DFT results

thermal ALD cycle RhH(CO)₄ / purge / HCOOH / purge for Rh on Rh(111), doses: 10 Pa for 2 s then 100 Pa for 10 s, with 5 s purges by a mean-field microkinetic model on rev-vdW-DF2 (worse than guessing on published processes) (remark: this model missed its lab check; the model has no sink for the precursor's carbon, so any that stays limits growth; unlimited, CVD-like growth from an endless supply of gas, with solid C favoured) → net areal density of Rh atoms added per cycle at 100 °C 8.0 atoms/nm², net areal density of Rh atoms added per cycle at 200 °C 5200 atoms/nm², net areal density of Rh atoms added per cycle at 300 °C 150000 atoms/nm²